Calculated properties

We ran DFT (r2SCAN) on an interstitial O2 molecule in amorphous InGaZnO4 (cooled at 3 K/ps) (at a site beside a void where it rests at charge 0 as a triplet O2 molecule, with O bonded to In at 2.58 Å, and O bonded to no metal, Fermi level at the conduction band minimum, against O2 gas) (remark: a learned potential made the glass; not checked against measurements, and a related check on crystals missed; without dispersion; one site in one model) and found that its formation energy in charge state 0 is 0.77 eV, its formation energy in charge state -1 is 0.12 eV and its formation energy in charge state -2 is -0.28 eV. We ran r²SCAN + Landauer transport on Al at the Σ11 (113)[1-10] symmetric tilt grain boundary in fcc Rh (replacing Rh, 2.78 solute atoms per nm²) (remark: this method missed its lab check on pure metals' clean boundaries; may not be converged) and found that its change in specific resistance relative to the clean grain boundary is 0.133 fΩ m², its resistance–area product (RA) is 0.327 fΩ m², its electron reflection coefficient R (mean) is 43.6 % and its areal Landauer conductance is 1.332 ×10¹⁵ S/m². We ran DD-PBE0 on HSE06 geometries on C on O's site in HfO2 [Pca21] (charge +1, spin 1/2, on the O site with 4 Hf at a mean 2.18 Å, about C1 symmetry, nucleus: Hf with 7 O at 2.04 to 2.25 Å, 4.52 Å from the atom with the most spin) (remark: the electron may be partly the host's own; the isotropic part lacks core polarization) and found that its isotropic hyperfine coupling constant of ¹⁷⁷Hf is 12.8 MHz and its b(¹⁷⁷Hf) in A∥ = a + 2b is 1.04 MHz. We ran ωB97M-V//r²SCAN+rVV10 on 1,3-dimethylimidazol-2-ylidene adsorbed on amorphous SiO2 with 4.1 Si-CH3 per nm² (non-dissociative adsorption, θ = 0.69 nm⁻²) (remark: not checked against measurements; one small patch, and a learned potential made the glass) and found that its adsorption energy E_ads (negative = exothermic) is -1.04 eV. When the CCl + I⁺ + 2e⁻ channel in the electron ionization of gas-phase CClI is calculated with CCSD(T)//ωB97X-D3(BJ), the thermochemical threshold at 0 K is 12.15 eV. We ran RPBE//r²SCAN+rVV10 on the removal of one surface atom as AlCl3(g) on NiAl (110) surface, bare before adsorption, with 13.0 × 10¹⁴ Cl atoms/cm² adsorbed (A = 0.92 nm² per surface cell) (remark: not checked against measurements; a rebuilt layer, which a real surface needn't reach; an upper bound; r2SCAN+rVV10's magnetism here may be an artefact) and found that its removal energy of the most easily removed site found, with surface species providing any ligands is -0.27 eV. We ran r²SCAN+rVV10 on the reaction Zr(HCOO)3* + F* → Zr vacancy + ZrF(HCOO)3(g) at a top Zr atom (originally bonded to 6 F) on β-ZrF4(100) (1.54 nm² cell) (remark: not checked against measurements) and found that its E_des of the etch product is 4.98 eV. We ran r²SCAN+rVV10 on an unsupported (111) nanosheet comprising 8 cationic layers of orthorhombic Pca21-Hf0.5Zr0.5O2 (polarization along c, alternating Hf and Zr planes, 4 O per 45 Å² cell on each surface replaced by 2 F each) (remark: not checked against measurements) and found that its cation layer 7–8 spacing change vs. bulk (layer 1 at the positive polar face) is 4.3 %. We ran transition-state theory on optB88-vdW//r²SCAN+rVV10 on the reaction SiMe2(NMe2)2 → C6H17N2Si* + H* (by C-H scission; SiMe2(NMe2)2 = bis(dimethylamino)dimethylsilane) on bare Ru(0001) (1.01 nm² cell, gas at 10 Pa) (remark: r2SCAN+rVV10 missed its lab check on sticking probabilities) and found that its activation energy of the reaction from the adsorbed state, from the local Arrhenius slope at 250 °C is 0.27 eV, its log k (base 10, k in s⁻¹) for the surface reaction from the adsorbed state at 250 °C is 9.6, its log10 of the reverse rate constant in s⁻¹ at 250 °C is 4.8 and its log10 of the reaction probability at 250 °C is 0.0. When a Pb_C center in zinc blende CSi is calculated with hybrid DFT (HSE06), the upper limit of the stable charge-state range is 3 e and the minimum stable charge q_min is 0.00 e. When a free-standing (101) film of 4 cation layers cut from polar orthorhombic (Pca21) ZrO2 (polar axis c, 1×2 cell, with 1 × (O²⁻ added on the positive face and O²⁻ taken off on the negative face) per 74 Å² cell) is calculated with one-shot HSE06 on r²SCAN+rVV10 orbitals and geometries (remark: not checked against measurements), the relative energy of the parent bulk polymorph, referenced to bulk monoclinic P21/c is 62.4 meV per cation. We ran PBE0-D3(BJ)/SMD//B3LYP-D4 on the aqueous cleavage of the Si-C bond of Si(OH)3-CH(SiH3)2 (a cluster model of SiC or SiCO) by F⁻ (3 further explicit waters, etchant at 1 mol/L, associative path) (remark: this method missed its lab check; the change with temperature is unreliable) and found that its decadic logarithm of the Eyring–Polanyi rate per bond in s⁻¹ at 80 °C with etchant at 1 mol dm⁻³ is -4.5. When a C atom (in C3H9Si; bonded to 3 H and Si; one of 3 alike) of the adsorbed product of the step N-H* + SiMe3Cl → N-SiMe3* + HCl on β-Si3N4(0001) (6.0 NH2/nm², 6.0 NH/nm²) (at a coverage of 0.67/nm²) is calculated with HSE06 ΔSCF on r²SCAN+rVV10 geometries (remark: not checked against measurements; the product may have lower forms), the C 1s CLS (ref.: C bonded to 3 H and 1 Si in gas-phase TMSCl) is -1.71 eV. We ran ωB97M-V/SMD//B3LYP-D4 on the first transition state in the aqueous cleavage of the Si-N bond of Si(NH2)3-N(SiH3)2 (a cluster model of silicon nitride) by F⁻ with NH4⁺ (3 further explicit waters, etchant at 1 mol/L, its parts already together, associative path; at this point: Si-O forms and H transfer) and found that its Wiberg index of the scissile Si–N bond to the leaving group is 0.74, its charge of the central Si in Knizia's intrinsic atomic orbital scheme is 1.73 e, its IAO charge on the leaving N is -1.33 e and its Wiberg index of the developing Si···O bond is 0.12. We ran B3LYP-D4/C-PCM on the intermediate state in Ge-Si bond cleavage by OH⁻(aq) in SiGe represented by the cluster GeF3-SiH3 (3 further explicit waters, etchant at 1 mol/L, associative path; at this point: adduct) and found that its Ge–Si_LG distance (LG: leaving group) is 2.390 Å, its new Ge–O bond length is 1.813 Å and its new bond–leaving group bond angle is 128 °. We ran ωB97M-V//r²SCAN+rVV10 on the reaction Al(NMe2)* + F* + HNMe2(g) → Al(NMe2)2* + HF(g) at a top Al atom (originally bonded to 3 F and 3 O) on (0001) surface of fluorinated α-Al2O3, 10.2 F atoms/nm² (restructured surface, 1.37 nm² supercell) (remark: not checked against measurements; the starting site has a lower form; the surface has many rebuilt forms, and lower ones may exist) and found that its reaction energy of ligand uptake is 0.44 eV. When SiH2I2 adsorbed on Si(111), with one H on each top Si atom (coverage 0.87 per nm², intact) is calculated with HSE06-D3//r²SCAN+rVV10 (remark: not checked against measurements), the adsorption energy E_ads (negative = exothermic) is -0.54 eV. When a suspended 0.48 nm diameter [111]-oriented nanowire of NTi [Fm-3m] (periodic Ti7N7 cell of 14 atoms, current parallel to the wire, at 300 K) is calculated with RPBE on rescaled r²SCAN geometries (remark: not checked against measurements), the Sharvin conductance is 0.923 G₀, the area-normalized ballistic conductance is 0.387 ×10¹⁵ S/m², the ballistic conductance per area normalized to the bulk value is 0.300, the conductivity relative to bulk at the same constant relaxation time is 0.0786 and the majority-spin fraction of the ballistic conductance is 53 %. When a-In-Ga-O (In:Ga = 3:1) containing an O_i defect (at a site where it rests at charge 0 as a peroxide ion, with O bonded to In at 2.12 Å, In at 2.13 Å, In at 2.63 Å, and O bonded to In at 2.16 Å, In at 2.41 Å, In at 2.54 Å) is calculated with HSE06 (relaxed in HSE06) (remark: a learned potential made the glass; not checked against measurements, and a related check on crystals missed; one site in one model), the (−/0) CTL below the CBM is 0.06 eV, the (2−/−) CTL below the CBM is 1.03 eV, the (2−/0) CTL above the VBM is 1.70 eV, the (−/0) CTL above the VBM is 2.18 eV and the (2−/−) CTL above the VBM is 1.21 eV. We ran detailed balance with unit sticking on r²SCAN+rVV10//rev-vdW-DF2 on SiCl4* on NiSi(010) (Ni/Si termination, cell with b < a < c) (remark: the same calculation in rev-vdW-DF2 missed its lab check on binding energies) and found that its common logarithm of the desorption rate coefficient k_des in s⁻¹ at 200 °C is 11.4, its common logarithm of the desorption rate coefficient k_des in s⁻¹ at 300 °C is 12.0 and its common logarithm of the desorption rate coefficient k_des in s⁻¹ at 400 °C is 12.5. We ran optB88-vdW//r²SCAN+rVV10 on the reaction [CH2O]* + HfI4 → I* + [CH2O]HfI3* at a full inhibitor layer of trimethoxy(propyl)silane (bound by Si(nPr)(OMe)3 → SiC5H13O2* + CH2O* + ½ H2; 2.0 per nm²) on clean (110) surface of tungsten (slab cell with a surface area of 1.48 nm²) (remark: not checked against measurements) and found that its reaction energy with the products still adsorbed, referenced to the separated reactants is -1.37 eV. We ran hybrid DFT (HSE06) on V_O–Cl complex near the a-SiO2/a-InGaZnO4 interface (a-InGaZnO4 side of interface 1, d = 0.8 Å) (remark: one site in one model; shallow levels aren't counted) and found that its stable defect charge at E_F − E_V = 0, with E_V that of a-InGaZnO4 is 3 e and its defect charge state with the Fermi level at the conduction band edge of amorphous InGaZnO4 is 1 e. We ran DFT (r2SCAN) on the Mo_Cu-C_i pair in Cu [Fm-3m] (108-site supercell, pair separation 1.88 Å, 4 common host neighbors, C coordinated by 5 Cu) and found that its excess relaxation volume of the pair over the two separated defects combined is 0.8 Å^3, its maximum host-atom displacement is 0.16 Å, its Mo Bader charge is 0.78 e, its nearest Mo–Cu separation is 2.55 Å, its off-centre shift of molybdenum relative to its lattice site is 0.10 Å and its C Bader charge is -1.04 e. We ran HSE06 on r²SCAN+rVV10 geometries on anatase TiO2 with 2 Y for Ti and 1 O vacancy in 24 formula units (lowest arrangement found, stress-free, space group Pm) (remark: not checked against measurements) and found that its calculated electronic band gap is 3.68 eV.